Simulation summary

When CrP$_3$O$_9$ (Cc, no. 9) is calculated with r2SCAN+U, with HSE06's ε∞, the top of the phonon spectrum at Γ with the LO–TO correction applied is 1336 1/cm.
We ran r2SCAN on Dy$_2$BaO$_4$ (Pnma, no. 62) and found that its cell volume per atom is 15.5 Å^3/atom.
When Al$_6$CoGe$_2$ (P$\bar{6}$2m, no. 189) is calculated with OFR2, the cell volume per atom is 15.7 Å^3/atom.
We ran the Boltzmann equation for a metal (r2SCAN, scaled by Ziman's formula, with PBEsol's spin-orbit correction) on InTc$_2$Hf$_3$ (P4/mmm, no. 123) and found that its Ziman resistivity ρ$_e$-ph at T = 77 K (r²SCAN plus SOC correction, if any) is 3.85 μΩ cm.
We ran Boltzmann transport at a constant relaxation time (r2SCAN's bands fitted to HSE06's, without spin-orbit coupling) on Pb$_2$Sb$_2$Te$_4$S (P$\bar{3}$m1, no. 164) (temperature: 600, bands: hse06, doping: 19) and found that its thermoelectric power from the band structure alone for 10¹⁹ holes/cm³ at 600 K is 272 μV/K, its conductivity effective mass m*$_c$ for 10¹⁹ cm⁻³ p-type doping at 600 K is 0.49 m_e, its p-type complexity factor N$_v$*K* at 600 K and p = 10¹⁹ cm⁻³ is 0.8, its power factor S²σ at optimal hole doping at 600 K for a relaxation time of 10 fs is 8.8 μW/(cm K²), its p-type PF_max (best axis, 600 K, τ = 10 fs) is 21.4 μW/(cm K²) and its thermoelectric power factor (PF) anisotropy ratio, best/worst axis, with hole doping optimised for the best axis (T = 600 K) is 1.6.
We ran r2SCAN on Al$_2$NiTi$_3$N (Fd$\bar{3}$m, no. 227) and found that its crystal density is 4.95 g/cm³, its E$_{hull}$ (compound itself excluded from the hull) is -54 meV per atom, its cohesive energy E$_c$ is 5.42 eV atom⁻¹ and its N(E$_F$) is 0.30 per eV per atom.
When Mn$_2$NaGe$_2$ (I4/mmm, no. 139) is calculated with r2SCAN, the crystal density is 4.91 g/cm³, the E$_{hull}$ (compound itself excluded from the hull) is 26 meV per atom, the cohesive energy E$_c$ is 3.23 eV atom⁻¹ and the N(E$_F$) is 0.43 per eV per atom.
We ran Boltzmann equation in the hybrid HSE06, with Te's mass set to 79 on CuAl3As2Te2 (P-4m2) (temperature: 300, grain: 20, mass of: Te, mass: 79.0) and found that its κ$_C$/(κ$_P$ + κ$_C$) at room temperature (phonon BTE, HSE06, mass substitution on one element) is 0.51 %, its four-phonon scattering fraction for heat-carrying phonons at room temperature (BTE, HSE06, one element's mass changed) is 14.2 %, its median mean free path for heat conduction at room temperature from the phonon Boltzmann equation with HSE06 and a modified mass for one element is 98.4 nm, its a-axis lattice thermal conductivity at room temperature (BTE, HSE06, atomic mass of one element modified) is 15.98 W/mK, its κ$_L$ along b at room temperature (BTE, HSE06, one element's mass modified) is 15.98 W/mK and its lattice thermal conductivity along the c axis at room temperature (BTE, HSE06) with the atomic mass of one element altered is 8.01 W/mK.
When the (11$\bar{2}$0) CrBr$_3$ surface (P6$_3$/mcm, no. 193) is calculated with r2SCAN+U+rVV10, the surface energy per unit area is 0.13 J/m².
When LuYO$_4$ (Cm, no. 8) is calculated with HSE06, the κ$_{ph}$(300 K) along a from HSE06 Boltzmann transport calculations is 16.31 W/mK, the HSE06 phonon thermal conductivity in the b direction at room temperature from Boltzmann transport theory is 15.76 W/mK, the κ$_L$,c (300 K, BTE, HSE06) is 11.67 W/mK, the phonon mean free path at 50% cumulative lattice thermal conductivity at room temperature (BTE, HSE06) is 53.7 nm, the average lattice thermal conductivity without isotope scattering at room temperature from the Boltzmann transport equation using HSE06 is 14.59 W/mK and the 4-phonon scattering normalised by total scattering for heat-transporting modes at room temperature (phonon Boltzmann equation, HSE06 hybrid DFT) is 3.0 %.
When Cd$_4$O$_5$H$_2$ (P$\bar{3}$m1, no. 164) is calculated with r2SCAN+D4, the magnetic moment is 0.00 μ_B/atom.
We ran r2SCAN on CdBiO$_3$ (R3, no. 146) and found that its κ$_L$ along the highest-κ direction at room temperature (r2SCAN, BTE) is 3.09 W/mK.
We ran Boltzmann equation in r2SCAN on SnBeP$_2$ (I$\bar{4}$2d, no. 122) and found that its off-diagonal fraction κ$_{OD}$/κ$_L$ at room temperature (BTE, r2SCAN) is 0.38 %, its lattice thermal conductivity anisotropy κ$_{max}$/κ$_{min}$ at room temperature (r2SCAN) is 1.12, its lattice thermal conductivity along the least conductive direction at room temperature (r2SCAN) is 33.02 W/mK, its r2SCAN average phonon linewidth-to-frequency ratio at room temperature is 0.3 % and its κ$_l$,avg (300 K, phonon BTE, r2SCAN) is 35.64 W/mK.
We ran rev-vdW-DF2 on PtK$_2$C$_2$ (P$\bar{3}$m1, no. 164) and found that its formation enthalpy is -0.10 eV atom⁻¹.
When KO$_3$ (I4/mcm, no. 140) is calculated with HSE06, the calculated smallest direct gap is 3.38 eV.
Measurements on FeSi (phase not stated) find a saturation moment per atom of 0.1 μB (5 K, disordered alloy, per Fe atom, magnetisation measurements). We ran r2SCAN on ε-FeSi (remark: the magnetic order is undecided) and found that its maximum local magnetic moment is 1.50 Bohr magnetons, its μ_0M_s is 0.00 T, its magnitude of the spin polarization at the Fermi level is 0.00 % and its energy of the lowest non-ferromagnetic order relative to the ferromagnetic state is -1.9 meV per magnetic atom.